Computed values

| formula | case | method | Hf-N Wiberg bond order (bond to the leaving group) | intrinsic atomic orbital charge on the central Hf [e] | intrinsic atomic orbital charge on the leaving N [e] |
|---|---|---|---|---|---|
| intermediate in aqueous HCl cleavage of the Hf-N bond of HfF₃-NH₂, a cluster model of an oxidised Hf nitride surface | 3 further explicit waters, etchant at 1 mol/L, its parts already together, a path on which the metal first binds the new group; at this point: with the bond whole and a new group other than water on the metal | ωB97M-V/SMD//B3LYP-D4 | 0.36 | 1.74 | -0.80 |